Computed values

PBEsol predicts that trigonal copper germanium telluride [P31m, #157] has a V/N of 26 Å^3/atom.